{"compound": "SrAg3In2 intermetallic", "space_group": "#194", "method": "r²SCAN", "mean Bader basin volume V_Bader of Sr [Å3]": 21.0, "mean Bader basin volume V_Bader of Ag [Å3]": 23.8, "mean Bader basin volume V_Bader of In [Å3]": 25.9}
{"compound": "cesium antimonide (Cs5Sb8)", "space_group": "#14", "method": "r2SCAN+rVV10", "mean Bader basin volume V_Bader of Cs [Å3]": 41.4, "mean Bader basin volume V_Bader of Sb [Å3]": 45.3}
{"compound": "Al1 O6 Sc1 Te1", "space_group": "#163", "method": "r²SCAN", "mean Bader basin volume V_Bader of Sc [Å3]": 8.7, "mean Bader basin volume V_Bader of Al [Å3]": 3.1, "mean Bader basin volume V_Bader of Te [Å3]": 8.2, "mean Bader basin volume V_Bader of O [Å3]": 12.9}
{"compound": "MoF5", "space_group": "C2/m", "method": "r2SCAN+U+rVV10", "mean Bader basin volume V_Bader of Mo [Å3]": 9.1, "mean Bader basin volume V_Bader of F [Å3]": 14.2}
{"compound": "barium hafnium fluoride (Ba3HfF10)", "space_group": "#63", "method": "r²SCAN", "mean Bader basin volume V_Bader of Ba [Å3]": 23.5, "mean Bader basin volume V_Bader of Hf [Å3]": 9.3, "mean Bader basin volume V_Bader of F [Å3]": 14.1}
{"compound": "calcium iron rhodium oxide (Ca2FeRhO6)", "space_group": "#14", "method": "r2SCAN+U", "mean Bader basin volume V_Bader of Ca [Å3]": 11.2, "mean Bader basin volume V_Bader of Fe [Å3]": 7.3, "mean Bader basin volume V_Bader of Rh [Å3]": 10.1, "mean Bader basin volume V_Bader of O [Å3]": 12.1}
{"compound": "As1 Sb1 Te2 Y4", "space_group": "#10", "method": "r2SCAN+rVV10", "mean Bader basin volume V_Bader of Y [Å3]": 16.7, "mean Bader basin volume V_Bader of Sb [Å3]": 40.3, "mean Bader basin volume V_Bader of As [Å3]": 35.1, "mean Bader basin volume V_Bader of Te [Å3]": 41.0}
{"compound": "BaSrZnAl intermetallic", "space_group": "#160", "method": "r2SCAN+rVV10", "mean Bader basin volume V_Bader of Ba [Å3]": 44.8, "mean Bader basin volume V_Bader of Sr [Å3]": 40.0, "mean Bader basin volume V_Bader of Zn [Å3]": 32.6, "mean Bader basin volume V_Bader of Al [Å3]": 32.3}